PBEsol ΔSCF on r2SCAN+rVV10 geometries predicts that a C atom (bonded to H and 2 N; C-N 1.31 to 1.37 Å) of intact adsorbed 1,2,4-triazole on amorphous SiO2 after drying, with 1.4 free OH/nm² and exposed, strained Si centers (coverage 0.69 per nm²) (remark: not checked against measurements; one small patch, and a learned potential made the glass; the surface is metastable, as it has a lower form) has a core-level C 1s binding-energy shift (relative to C bonded to H and 2 N in gaseous triazole, 1.32 and 1.36 Å from its heavy neighbours) of 1.54 eV.